Computed values

Q: What does HSE06 hybrid DFT give for K2TeBr4I2 [#12] (-3% equibiaxial strain in (010), other strain components zero)?
A: The calculated minimum direct band gap is 2.686 eV, the orientationally averaged effective hole mass (harmonic average) is 1.111 m₀, the strain energy E_s is 4.293 meV per atom and the mean in-plane normal stress in the tension-positive convention is -0.704 GPa.

Q: What does evGW@r2SCAN give for GaAlBP3 [Cm]?
A: The calculated minimum direct band gap is 2.200 eV.

Q: What does evGW@r2SCAN give for Ba2HgAs2 [Cmc21]?
A: The calculated minimum direct band gap is 0.498 eV.

Q: What does HSE06 hybrid DFT give for BaLaAgSe3 [#11]?
A: The calculated minimum direct band gap is 1.950 eV and the median energy of optical transitions is 6.019 eV.

Task: estimate the DFT-LDA result for C18H10Cl2O2S2 [#14].
Answer: calculated minimum direct band gap 1.077 eV

Q: What does HSE06 hybrid DFT give for B6NP5 [Pmm2]?
A: The calculated minimum direct band gap is 1.716 eV and the median energy of optical transitions is 7.546 eV.

Q: What does B3PW91 give for chalcopyrite cadmium tin diphosphide?
A: The calculated minimum direct band gap is 1.471 eV.
Experiment gives it a band gap of 1.23 eV (77 K, direct, A transition, photoluminescence).

Task: estimate the HSE06+D3(BJ) result for CH3F2NOS [#2] (under 0.5 GPa pressure).
Answer: calculated minimum direct band gap 6.842 eV

Task: estimate the HSE06 hybrid DFT result for ordered Si0.5Ge0.5 [#187] (+1.5% isotropic strain within the (10-10) plane).
Answer: calculated minimum direct band gap 1.381 eV, strain energy E_s 5.710 meV per atom and mean in-plane normal stress in the tension-positive convention 2.904 GPa

Task: estimate the GGA-PBEsol result for CaSn2Te3 [#164] (+2% isotropic strain within the (0001) plane).
Answer: calculated minimum direct band gap 0.461 eV

Task: estimate the DFT-LDA result for BaPb2GaO4F [#140].
Answer: calculated minimum direct band gap 1.938 eV

Q: What does HSE06 hybrid DFT give for AgGaSe2O8 [#12] (uniaxially strained by +2.4% along [001])?
A: The calculated minimum direct band gap is 3.449 eV, the strain energy E_s is 0.249 meV per atom and the uniaxial stress σ (positive in tension) is 0.519 GPa.

Task: estimate the GW (G0W0 from r2SCAN) result for Al2F3 [#12] (in the In2F3 lattice).
Answer: calculated minimum direct band gap 2.095 eV and median energy of optical transitions 2.472 eV

Task: estimate the HSE06 hybrid DFT result for ordered CdS0.8Te0.2 [#82].
Answer: calculated minimum direct band gap 1.873 eV and orientationally averaged effective hole mass (harmonic average) 0.378 m₀
When CdS0.8Te0.2 (alloy, wurtzite, P63mc) is measured, the optical gap is 2.0 eV (film, direct allowed transition, optical transmission).

Q: What does MS0 give for Cs4CdSc2Cl12 [R-3m] (+3.38% shear strain between [11-20] and [1-100])?
A: The calculated minimum direct band gap is 4.207 eV.

Q: What does PBE0@PBE give for Mo4S2Se5Te [P3m1]?
A: The calculated minimum direct band gap is 1.452 eV.